Calculated properties

- Ba$_3$Zn$_8$ (Immm, No. 71): r²SCAN ε$_2$ at 3 eV excluding the intraband (Drude) term 5.8, ε$_2$ at 5 eV excluding the intraband (Drude) term 3.7
- SrIr$_2$Ga$_3$ (Cmcm, No. 63): r²SCAN ε$_2$ at 3 eV excluding the intraband (Drude) term 6.6, ε$_2$ at 5 eV excluding the intraband (Drude) term 8.8